formula & space group & case & method & remark & result \\
\hline
RuPt$_{5}$Pd$_{4}$ & #123 & (1 1 0) slab, 7.7 Å film & DFT-PBEsol & doubtful & N(E) within ~0.2 eV of E$_{F}$ 1.642 states/eV per atom \\
Ta$_{4}$Nb$_{4}$Mo & #139 & (1 1 0) slab, 13.8 Å film & HSE12 & - & N(E) within ~0.2 eV of E$_{F}$ 0.935 states/eV per atom \\
Y$_{2}$CoZn & #123 & (1 1 0) slab, 4.8 Å film & DFT-r2SCAN & doubtful & N(E) within ~0.2 eV of E$_{F}$ 1.002 states/eV per atom \\
YCoRuGe$_{2}$ & #119 & (1 0 0) slab, 10.1 Å film & DFT-r2SCAN & - & N(E) within ~0.2 eV of E$_{F}$ 0.680 states/eV per atom \\
Pt$_{2}$AuSn$_{4}$ & - & (0001)-oriented film, about 9 Å thick (on the ordered crystal's own axes), with Al for the outermost Sn & DFT-HSE06 & doubtful & N(E) within ~0.2 eV of E$_{F}$ 0.463 states/eV per atom \\
Pt$_{2}$Pd$_{2}$Ni$_{5}$ & #12 & (1 0 0) slab, 15.6 Å film & HISS & doubtful: the cells may be in different spin or electronic states, so their differences needn't come from the stated change & N(E) within ~0.2 eV of E$_{F}$ 0.223 states/eV per atom; spin polarisation in the vicinity of the Fermi level -18.00 %; maximum spin magnetic moment on a single atom 1.407 μ_B \\
Ca3ZnAl3Ge2 & P-62m & - & DFT-PBEsol & - & N(E) within ~0.2 eV of E$_{F}$ 0.347 states/eV per atom; arithmetic mean of the Voigt and Reuss shear moduli 43.25 GPa; Young's modulus E in the Hill approximation 105.0 GPa; second-order elastic constant C$_{11}$ 108.3 GPa; second-order elastic constant C$_{12}$ 41.09 GPa; second-order elastic constant C$_{13}$ 33.69 GPa \\
ordered Ti$_{2}$CS$_{0.5}$Se$_{0.5}$ & #187 & - & DFT-r2SCAN & - & N(E) within ~0.2 eV of E$_{F}$ 0.277 states/eV per atom \\
Fe$_{2}$Co & #139 & (1 1 0) slab, 9.9 Å film & DFT-PBEsol & - & N(E) within ~0.2 eV of E$_{F}$ 0.714 states/eV per atom; spin polarisation in the vicinity of the Fermi level -49.33 %; maximum spin magnetic moment on a single atom 2.781 μ_B \\
SrPdSb & #187 & (11$\bar{2}$0) slab, 4.5 Å film & DFT-HSE06 & - & N(E) within ~0.2 eV of E$_{F}$ 0.763 states/eV per atom \\
Ta$_{8}$W & #139 & (1 0 0) slab, 14.7 Å film & DFT-HSE06 & - & N(E) within ~0.2 eV of E$_{F}$ 0.626 states/eV per atom \\
Zr$_{3}$TaSi$_{2}$ & #42 & (1 1 0) slab, 6.8 Å film & DFT-r2SCAN & - & N(E) within ~0.2 eV of E$_{F}$ 0.836 states/eV per atom \\